First-principles data

In3Ga4BSb8 (space group P3m1, #156), +1.2% [11-20] uniaxial strain
functional: GGA-PBEsol
volume: 29.4 A^3/atom

YGe2 (space group I4_1/amd, #141), (001) biaxial strain, ε = +2%
functional: r²SCAN
volume: 22.2 A^3/atom

ZrV2Te4 (space group C2/m, #12)
functional: GGA-PBEsol
remark: not the ground state
volume: 24.4 A^3/atom

Ag2Cd2InGa (space group Pm), +2.4% biaxial strain in the (001) plane
functional: r2SCAN+D3(BJ)-ATM
volume: 20.1 A^3/atom

Sc4PSeS2 (space group P2/m), +1% biaxial strain in the (100) plane
functional: r²SCAN
volume: 19.0 A^3/atom

Ti2PBi (space group P6_3/mmc, #194)
functional: PET-MAD-S 1.6 (machine-learned potential)
volume: 18.7 A^3/atom

In2Se (indium(I) selenide) (space group P6_3/mmc, #194), 4 GPa
functional: GGA-PBEsol
volume: 24.0 A^3/atom

Y2NiAl4Ge2 (space group I4/mmm, #139), (110) biaxial strain, ε = -3.6%
functional: r²SCAN
volume: 17.3 A^3/atom

BeTe (beryllium telluride) (space group F-43m, #216), +1.2% [110] uniaxial strain
functional: HSE
volume: 22.5 A^3/atom

YRu2Zn3 (space group P6/mmm, #191)
functional: PET-OMAD-S (machine-learned potential)
volume: 16.0 A^3/atom

Hf2FePb (space group Cmcm, #63)
functional: MACE-MPA-0 (machine-learned potential)
volume: 19.7 A^3/atom

AgHg2InSe2S2 (space group Pc, #7)
functional: PET-OMat-S (machine-learned potential)
volume: 27.9 A^3/atom